DFT results

Within GGA-PBE, a (0001) slab of Lu2O3 (thickness ≈ 12 Å, Se substituted for the outermost O) is found to have a ⟨dNN⟩ of 2.382 Å, a geometric thickness (center to center of the outermost atoms) of 11.89 Å and a nearest-neighbor distance between a substituted site and the rest of the film of 2.625 Å. the (11-20) ordered Mg0.5Zn0.5O surface (P3m1) (slab thickness = 8.2 Å) was studied in GGA-PBEsol, where its ⟨dNN⟩ equals 1.924 Å, its distance between the top and bottom atomic planes of the slab equals 6.547 Å and its shortest interatomic distance equals 1.867 Å. Within GGA-PBE, the (100) ordered Hf0.5Ti0.5O2 surface (C2/m) (slab thickness = 5.1 Å) is found to have a ⟨dNN⟩ of 1.957 Å, a distance between the top and bottom atomic planes of the slab of 3.500 Å and a shortest interatomic distance of 1.896 Å. the (100) InAl2P3 surface (Imm2) (slab thickness = 4.0 Å) was studied in r²SCAN, where its ⟨dNN⟩ equals 2.321 Å, its distance between the top and bottom atomic planes of the slab equals 2.372 Å and its shortest interatomic distance equals 2.282 Å. Within GGA-PBE, the (110) HfSiO4 surface (F-43m) (slab thickness = 8.8 Å) is found to have a ⟨dNN⟩ of 1.686 Å, a distance between the top and bottom atomic planes of the slab of 8.750 Å and a shortest interatomic distance of 1.558 Å. the (100) ordered FeSe0.5Te0.5 surface (Pmmn) (slab thickness = 7.8 Å) was studied in GGA-PBEsol, where its ⟨dNN⟩ equals 2.391 Å, its distance between the top and bottom atomic planes of the slab equals 8.084 Å and its shortest interatomic distance equals 2.319 Å. the (111) L12 PtNi3 surface (Pm-3m) (slab thickness = 4.2 Å) was studied in GGA-PBE, where its ⟨dNN⟩ equals 2.513 Å, its distance between the top and bottom atomic planes of the slab equals 2.132 Å and its shortest interatomic distance equals 2.491 Å. Within GGA-PBE, the (010) W2Mo surface (Cmmm) (slab thickness = 9.5 Å) is found to have a ⟨dNN⟩ of 2.670 Å, a distance between the top and bottom atomic planes of the slab of 7.677 Å and a shortest interatomic distance of 2.641 Å. the (001) TaW2Mo surface (C2/c) (slab thickness = 4.5 Å) was studied in GGA-PBEsol, where its ⟨dNN⟩ equals 2.603 Å, its distance between the top and bottom atomic planes of the slab equals 2.296 Å and its shortest interatomic distance equals 2.560 Å. the (11-20) TlAlPAs surface (P3m1) (slab thickness = 8.2 Å) was studied in GGA-PBEsol, where its ⟨dNN⟩ equals 2.443 Å, its distance between the top and bottom atomic planes of the slab equals 7.166 Å and its shortest interatomic distance equals 2.334 Å. the (100) In3PAsSb surface (Imm2) (slab thickness = 8.7 Å) was studied in r²SCAN, where its ⟨dNN⟩ equals 2.621 Å, its distance between the top and bottom atomic planes of the slab equals 7.231 Å and its shortest interatomic distance equals 2.531 Å. Within GGA-PBEsol, the (100) NbAs2 surface (C2/m) (slab thickness = 16.3 Å) is found to have a ⟨dNN⟩ of 2.604 Å, a distance between the top and bottom atomic planes of the slab of 14.55 Å and a shortest interatomic distance of 2.472 Å. Within r²SCAN, the (010) Hg2ZnTe3 surface (Imm2) (slab thickness = 13.3 Å) is found to have a ⟨dNN⟩ of 2.700 Å, a distance between the top and bottom atomic planes of the slab of 11.54 Å and a shortest interatomic distance of 2.618 Å. the (110) ordered Sb2Se1.5Te1.5 surface (P-1) (slab thickness = 14.0 Å) was studied in GGA-PBEsol, where its ⟨dNN⟩ equals 2.757 Å, its distance between the top and bottom atomic planes of the slab equals 13.45 Å and its shortest interatomic distance equals 2.620 Å. Within GGA-PBE, the (001) CoNiGeSi surface (P21) (slab thickness = 13.8 Å) is found to have a ⟨dNN⟩ of 2.343 Å, a distance between the top and bottom atomic planes of the slab of 12.70 Å and a shortest interatomic distance of 2.253 Å. Within r²SCAN, the (001) CaC2-type BaO2 surface (slab thickness = 10.3 Å) is found to have a ⟨dNN⟩ of 1.879 Å, a distance between the top and bottom atomic planes of the slab of 8.334 Å and a shortest interatomic distance of 1.479 Å. Within GGA-PBEsol, the (010) ordered Sc0.6In0.2Al0.2N surface (Cm) (slab thickness = 6.7 Å) is found to have a ⟨dNN⟩ of 2.128 Å, a distance between the top and bottom atomic planes of the slab of 4.537 Å and a shortest interatomic distance of 2.022 Å. Within GGA-PBEsol, the (11-20) In2GaAs3 surface (P3m1) (slab thickness = 6.3 Å) is found to have a ⟨dNN⟩ of 2.535 Å, a distance between the top and bottom atomic planes of the slab of 4.849 Å and a shortest interatomic distance of 2.422 Å. Within GGA-PBEsol, the (001) Ti2WGe6 surface (C222) (slab thickness = 20.1 Å) is found to have a ⟨dNN⟩ of 2.609 Å, a distance between the top and bottom atomic planes of the slab of 18.05 Å and a shortest interatomic distance of 2.561 Å. Within GGA-PBEsol, the (110) NiAg3 surface (P4/mmm) (slab thickness = 6.0 Å) is found to have a ⟨dNN⟩ of 2.611 Å, a distance between the top and bottom atomic planes of the slab of 4.204 Å and a shortest interatomic distance of 2.499 Å. Within GGA-PBEsol, the (010) ordered Mg0.25Zn0.75S0.75Se0.25 surface (Cm) (slab thickness = 5.8 Å) is found to have a ⟨dNN⟩ of 2.304 Å, a distance between the top and bottom atomic planes of the slab of 4.350 Å and a shortest interatomic distance of 2.234 Å. the (010) HfMoAs4 surface (Cm) (slab thickness = 5.0 Å) was studied in GGA-PBEsol, where its ⟨dNN⟩ equals 2.532 Å, its distance between the top and bottom atomic planes of the slab equals 3.648 Å and its shortest interatomic distance equals 2.452 Å. Within GGA-PBE, the (11-20) surface of Al3PAsSb (P3m1) (4.1 Å film) is found to have a ⟨dNN⟩ of 2.405 Å, a distance between the top and bottom atomic planes of the slab of 3.039 Å and a shortest interatomic distance of 2.309 Å. the (100) LaAgOS surface (P4/nmm) (slab thickness = 16.4 Å) was studied in GGA-PBE, where its ⟨dNN⟩ equals 2.466 Å, its distance between the top and bottom atomic planes of the slab equals 14.29 Å and its shortest interatomic distance equals 2.225 Å. the (110) β1-NiZn surface (slab thickness = 9.6 Å) was studied in GGA-PBE, where its ⟨dNN⟩ equals 2.493 Å, its distance between the top and bottom atomic planes of the slab equals 7.879 Å and its shortest interatomic distance equals 2.443 Å. Within GGA-PBEsol, the (11-20) surface of Ga2PAs (P3m1) (3.9 Å film) is found to have a ⟨dNN⟩ of 2.326 Å, a distance between the top and bottom atomic planes of the slab of 2.552 Å and a shortest interatomic distance of 2.283 Å. The (010) surface of OsSbSe (P21/c) (12.6 Å film) was studied in GGA-PBEsol, where its ⟨dNN⟩ equals 2.477 Å, its distance between the top and bottom atomic planes of the slab equals 11.30 Å and its shortest interatomic distance equals 2.334 Å. Within GGA-PBE, a (100) film of WRuO4 (about 10 Å thick ({110} on the underlying tetragonal axes), with S for the outermost O) is found to have a ⟨dNN⟩ of 1.982 Å, a geometric thickness (center to center of the outermost atoms) of 10.79 Å and a nearest-neighbor distance between a substituted site and the rest of the film of 2.220 Å. Within LDA, the (001) face of low cristobalite (SiO2) (slab thickness = 5.1 Å) is found to have a ⟨dNN⟩ of 1.561 Å, a distance between the top and bottom atomic planes of the slab of 3.616 Å and a shortest interatomic distance of 1.515 Å. Within r²SCAN, the (100) LaRhGe3 surface (I4mm) (slab thickness = 4.4 Å) is found to have a ⟨dNN⟩ of 2.611 Å, a distance between the top and bottom atomic planes of the slab of 2.639 Å and a shortest interatomic distance of 2.448 Å. Within GGA-PBEsol, the (100) RuCoGeSi surface (P21) (slab thickness = 9.2 Å) is found to have a ⟨dNN⟩ of 2.321 Å, a distance between the top and bottom atomic planes of the slab of 8.256 Å and a shortest interatomic distance of 2.266 Å. the (110) ordered Sn0.5Ge0.5Te surface (P4/mmm) (slab thickness = 9.1 Å) was studied in GGA-PBEsol, where its ⟨dNN⟩ equals 2.934 Å, its distance between the top and bottom atomic planes of the slab equals 6.114 Å and its shortest interatomic distance equals 2.788 Å.